CoPd₇ (space group #225) | r2SCAN | wavenumber of the lowest-lying optical phonon at the Brillouin zone centre (negative if imaginary): 78.79 1/cm
HfAlN (space group #129) | BEEF-vdW | wavenumber of the lowest-lying optical phonon at the Brillouin zone centre (negative if imaginary): 113.5 1/cm
KAu2PO4 (space group I-42m) | MACE-MPA-0 (machine-learned potential) | wavenumber of the lowest-lying optical phonon at the Brillouin zone centre (negative if imaginary): -65.59 1/cm
CrAg3S4 (space group P-43m) | MACE-MPA-0 (machine-learned potential) | wavenumber of the lowest-lying optical phonon at the Brillouin zone centre (negative if imaginary): 28.98 1/cm
MoFe₂Pt₃ (space group #123) | MACE-MPA-0 (machine-learned potential) | wavenumber of the lowest-lying optical phonon at the Brillouin zone centre (negative if imaginary): 64.96 1/cm
Co₂Cu (space group #140) | MACE-MPA-0 (machine-learned potential) | wavenumber of the lowest-lying optical phonon at the Brillouin zone centre (negative if imaginary): -32.66 1/cm
Ti₃NbAlCo (space group #38) | PET-OMat-S (machine-learned potential) | wavenumber of the lowest-lying optical phonon at the Brillouin zone centre (negative if imaginary): 70.72 1/cm
Hf₂Cu₆C (space group #225) | PBEsol | wavenumber of the lowest-lying optical phonon at the Brillouin zone centre (negative if imaginary): -39.93 1/cm
RbIrBiO₆ (space group #149) | MACE-MPA-0 (machine-learned potential) | wavenumber of the lowest-lying optical phonon at the Brillouin zone centre (negative if imaginary): 44.73 1/cm
Sc₂S₂Te (space group #71) | rev-vdW-DF2 | wavenumber of the lowest-lying optical phonon at the Brillouin zone centre (negative if imaginary): 47.66 1/cm
TaS₂, ultrathin sheet | SevenNet-0 (machine-learned potential) | wavenumber of the lowest-lying optical phonon at the Brillouin zone centre (negative if imaginary): 125.6 1/cm
AgSnBi (space group I4mm) | rVV10 | wavenumber of the lowest-lying optical phonon at the Brillouin zone centre (negative if imaginary): 22.58 1/cm